| formula | system | functional | remark | result |
|---|---|---|---|---|
| Ag substituted for one Si atom 0.3 Å below the Si-terminated C49-TiSi<sub>2</sub>(021) surface | b the longest axis and a the shortest | r2SCAN+rVV10 on rescaled rev-vdW-DF2 geometries | the same calculation in rev-vdW-DF2 missed its lab check on pure metals; the real surface would probably be partly covered by its own adatoms | substitution energy E<sub>sub</sub> (Ag on the Si site, elemental solid reference states) 0.51 eV; seg. energy (ref. like site at depth 5.1 Å, negative favors this site) -0.90 eV |
| single Hf_Si substitution in the top atomic plane of the Si-terminated (10-11) surface of hexagonal MoSi<sub>2</sub> | - | rev-vdW-DF2 | this method missed its lab check on pure metals | substitution energy E<sub>sub</sub> (Hf on the Si site, elemental solid reference states) -0.02 eV; seg. energy (ref. like site at depth 4.5 Å, negative favors this site) -1.36 eV |
| one Sc atom replacing one Al atom 5.7 Å under the Al-terminated (100) face of NiAl | - | RPBE on rescaled rev-vdW-DF2 geometries | the same calculation in rev-vdW-DF2 missed its lab check on pure metals; the clean slab may be magnetic | substitution energy E<sub>sub</sub> (Sc on the Al site, elemental solid reference states) 0.60 eV |
| Nb in place of one Ti atom 1.3 Å below the Al-terminated Al3Ti(110) surface | - | r2SCAN+rVV10 on rescaled rev-vdW-DF2 geometries | the same calculation in rev-vdW-DF2 missed its lab check on pure metals | substitution energy E<sub>sub</sub> (Nb on the Ti site, elemental solid reference states) -0.17 eV; seg. energy (ref. like site at depth 4.0 Å, negative favors this site) -0.03 eV |
| single Sc-for-Co substitution 2.1 Å under the mixed Al–Co termination of CoAl(110) | - | RPBE on rescaled rev-vdW-DF2 geometries | the same calculation in rev-vdW-DF2 missed its lab check on pure metals; run without spin, though it may be magnetic | E<sub>f</sub>(Sc_Co) vs. solid Sc and FM bulk Co 0.97 eV; seg. energy (ref. like site at depth 4.1 Å, negative favors this site) -1.09 eV |
| Mo in place of one Al atom 4.2 Å below the Al/Ru-terminated RuAl(110) surface | - | r2SCAN+rVV10 on rescaled rev-vdW-DF2 geometries | the same calculation in rev-vdW-DF2 missed its lab check on pure metals; the slab may have a lower magnetic state | substitution energy E<sub>sub</sub> (Mo on the Al site, elemental solid reference states) 0.56 eV |
| P on Ta's site in amorphous Cu50Ta50 | mean over sites | r²SCAN | not checked against measurements; a learned potential made the glass; only 2 sites gave a value | formation energy of the substitutional atom, bulk P and Ta references -1.02 eV |
| H_Co defect 0.1 Å beneath the Co/Si-terminated (100) surface of CoSi | H at the side of the vacancy, vacancy formation included | r2SCAN+rVV10 on rescaled rev-vdW-DF2 geometries | the same calculation in rev-vdW-DF2 missed its lab check on pure metals; the slab may have a lower magnetic state; the clean slab may be magnetic | E<sub>f</sub>(H_Co) with μ_H = ½ E(H<sub>2</sub>, g) and μ_Co from ferromagnetic bulk Co 0.28 eV |
| substitutional Sc on the Ta site 3.7 Å below the N-terminated ε-TaN(10-11) surface | - | rev-vdW-DF2 | this method missed its lab check on pure metals | substitution energy E<sub>sub</sub> (Sc on the Ta site, elemental solid reference states) -1.25 eV |
| K at an Ir site in a-Ir<sub>45</sub>Ta<sub>55</sub> | averaged over sites | RPBE on r2SCAN geometries | not checked against measurements; a learned potential made the glass; only 2 sites gave a value | formation energy of the substitutional atom, bulk K and Ir references 6.71 eV |
| Pt at an Ta site in a-Ta<sub>50</sub>N<sub>32</sub>O<sub>18</sub> | averaged over sites | RPBE on r2SCAN geometries | not checked against measurements; a learned potential made the glass | formation energy of the substitutional atom, bulk Pt and Ta references 0.85 eV |
| I in place of one Ru atom 4.4 Å below the Ru(10-11) surface | - | rev-vdW-DF2 | this method missed its lab check on pure metals | I_Ru defect formation energy with chemical potentials fixed by gas-phase HI minus ½ H<sub>2</sub> for I and the elemental solid for Ru 3.50 eV |